Q: What does HSE06 ΔSCF on r²SCAN+rVV10 geometries give for an Al atom (bonded to C and 2 Cl, and to O of the surface) of intact adsorbed AlMeCl2 on hydroxylated α-Al$_2$O$_3$(0001) slab carrying 15.3 bridging OH groups per square nanometer of surface (at a coverage of 0.73/nm²) (remark: not checked against measurements)?
A: The core-level Al 2p3/2 binding-energy shift (relative to Al bonded to C and 2 Cl in gaseous AlMeCl2) is -2.92 eV.